PBEsol run on CdMnTe2 (Cm), +2% biaxial strain in the (001) plane finished: conduction-band effective mass = 1.24 m_0
r²SCAN+D3(BJ) run on Zr5SSe9 (P3m1) finished: conduction-band effective mass = 0.52 m_0
PBEsol+D3(BJ) run on copper(I) dicyanamide (CuC2N3) (Cmcm) finished: conduction-band effective mass = 0.33 m_0
SCAN run on K2SI3Br3 (Fmm2) finished: conduction-band effective mass = 0.25 m_0
AM05 run on Pb2BO3Br (P321) (remark: doubtful) finished: conduction-band effective mass = 0.97 m_0
r²SCAN+D3(BJ) run on sulfur (S) (C2/c), -1.5% biaxial strain in the (100) plane finished: conduction-band effective mass = 0.76 m_0
HSE06+D3 run on C7H7IN2S (P-1), at 2 GPa finished: conduction-band effective mass = 2.43 m_0
rVV10 run on C2N4O4Se3 (C2/c) (remark: doubtful) finished: conduction-band effective mass = 1.91 m_0